First-principles data

Task: estimate the r2SCAN ΔSCF on r2SCAN+rVV10 geometries result for a C atom (bonded to 2 N and C; one of 2 alike) of intact adsorbed bis(N,N'-diisopropylacetamidinato)magnesium on SiO2(101) (α-cristobalite, single SiOH: 4.9 nm⁻²) (adsorption density 0.61 nm⁻²) (remark: not checked against measurements; at best metastable, as a reacted form is lower).
Answer: core-level C 1s binding-energy shift (relative to C bonded to 2 N and C in gaseous Mg(iPr-amd)2) 0.18 eV, initial-state part of the C 1s shift (relative to C bonded to 2 N and C in gaseous Mg(iPr-amd)2) 0.76 eV and final-state (screening) part of the C 1s shift (relative to C bonded to 2 N and C in gaseous Mg(iPr-amd)2) -0.58 eV

Q: What does PBEsol ΔSCF on r2SCAN+rVV10 geometries give for a C atom (in C8H18HfO2; bonded to 3 H and C; one of 6 alike) of the adsorbed product of the step O-H* + O-Hf(OtBu)3* → (O)2Hf(OtBu)2* + tBuOH (earlier: Hf(OtBu)4 binds at O-H and loses OtBu as tBuOH) on hydroxylated monoclinic HfO2(-111), with 2.3 terminal OH and 2.3 bridging OH per nm² (coverage 0.76 per nm²) (remark: not checked against measurements; the product may have lower forms)?
A: The core-level C 1s binding-energy shift (relative to C bonded to 3 H and C in gaseous Hf(OtBu)4) is -0.44 eV.

Q: What does HSE06 ΔSCF on r2SCAN+rVV10 geometries give for a C atom (in C5HF6O2, which has no bond to the surface; bonded to 3 F and C; one of 2 alike) of reacted hexafluoroacetylacetone (enol) (split into C5HF6O2 (with no bond to the surface) and H (on N)) on (0001) face of beta-Si3N4 bearing 6.0 NH2 and 6.0 NH species per square nanometre (adsorption density 0.67 nm⁻²) (remark: not checked against measurements; other products may be lower)?
A: The core-level C 1s binding-energy shift relative to C bonded to 3 F and C in gaseous Hhfac, a mean over 2 such atoms is -2.97 eV.

Task: estimate the r2SCAN ΔSCF on r2SCAN+rVV10 geometries result for a C atom (bonded to 2 H, C and P) of intact adsorbed BuPO3H2 on bare Ru(0001) surface (adsorption density 0.63 nm⁻²) (remark: not checked against measurements).
Answer: core-level C 1s binding-energy shift (relative to C bonded to 2 H, C and P in gaseous BuPO3H2, after adding the adsorbate-free surface's work function) -0.78 eV, initial-state part of the C 1s shift (relative to C bonded to 2 H, C and P in gaseous BuPO3H2, after adding the adsorbate-free surface's work function) 1.29 eV and final-state (screening) part of the C 1s shift (relative to C bonded to 2 H, C and P in gaseous BuPO3H2, after adding the adsorbate-free surface's work function) -2.07 eV